SevenNet-l3i5 (machine-learned potential) predicts that HfZr2CN2 (I4/mmm) has a lowest ω_opt(Γ) (< 0 if imaginary) of 133.6 cm-1.

GGA-PBEsol gives AuInTe (P6_3/mmc) a lowest ω_opt(Γ) (< 0 if imaginary) of -47.39 cm-1.

PET-MAD-S 1.6 (machine-learned potential) predicts that NbTi2MoN4 (P2/m) has a lowest ω_opt(Γ) (< 0 if imaginary) of -287.8 cm-1.

GGA-PBEsol predicts that Li2SbNbO6 (R-3) (uniaxial [0001] strain of +1.5%) has a lowest ω_opt(Γ) (< 0 if imaginary) of 144.1 cm-1.

PET-MAD-S 1.6 (machine-learned potential) gives β-Sn3N4 (P6_3/m) ((0001) in-plane biaxial strain of +3%) a lowest ω_opt(Γ) (< 0 if imaginary) of 61.57 cm-1.

SevenNet-l3i5 (machine-learned potential) predicts that hcp Cu (P63/mmc) has a lowest ω_opt(Γ) (< 0 if imaginary) of 99.31 cm-1.

GGA-PBEsol predicts that Mo2TaHf (P4/mmm) has a lowest ω_opt(Γ) (< 0 if imaginary) of 93.14 cm-1.

GGA-PBE gives wurtzite BeO ((0001) in-plane biaxial strain of +1.2%) a lowest ω_opt(Γ) (< 0 if imaginary) of 329.8 cm-1 and an orientationally averaged electronic relative permittivity ε_r,∞ of 3.100. Measurements on unstrained BeO (P63mc) find an electronic permittivity of 2.95 (square of refractive index).